hydroxylated α-Al2O3(0001), with 15.3 bridging OH per nm², ordered monolayer of the aminosilane C22H49NSi (O-H* + R-SiMe2(NMe2) → O-SiMe2R* + HNMe2, R = octadecyl), 2.04 molecules per nm², 2 per cell | rev-vdW-DF2 | number of gauche bonds in the tails 0 per cell | mean number of bonds to the surface 1 per molecule | mean bond length from the molecule's Si to the surface's O 1.68 Å
clean Cu(100), ordered monolayer of the thiol C11H24S (R-SH → RS* + ½ H2, R = undecyl), grafting density 5.26 molecules/nm², 2 per simulation cell | rev-vdW-DF2 (remark: without the metal adatoms that real thiolates bind) | number of gauche bonds in the tails 0 per cell | mean number of bonds to the surface 3.5 per molecule | mean bond length from the molecule's S to the surface's Cu 2.38 Å